Calculated properties

r2SCAN, against HSE06's band edges run on Gd2S3-type Y2O3, strontium-on-yttrium substitution (SrY) finished: donor ionization energy = 3.53 eV, acceptor transition level relative to the valence band maximum = 0.75 eV, depth of the deepest CTL from the closest band edge = 0.75 eV
TASK run on zirconium tin oxide ZrSnO4 (Cmmm) finished: computed E_gap = 3.6 eV
r2SCAN+rVV10 run on K4Zr5O12 (P-3m1) finished: formation energy from the elements = -3.2 eV/atom
r²SCAN run on Ti4Ni4Ge7 (I4/mmm), (310) surface, no spin finished: surface energy per unit area = 1.6 J/m2